Experimentally, ZnMoO4 (wolframite, P2/c) has a band gap of 3.22 eV. With DD-PBE0, we obtain for zinc molybdenum oxide [C2/m, no. 12] a theoretical largest Eg near the Fermi energy of 6.133 eV and a theoretical E_LUMO − E_HOMO of 6.133 eV.
With DD-r²SCANH, we obtain for a neutral Cd-on-Zn antisite (site 1 of 4) in Cd3Zn4O7 [Cm] (28-atom cell) a theoretical largest Eg near the Fermi energy of 1.808 eV and a theoretical E_LUMO − E_HOMO of 1.808 eV.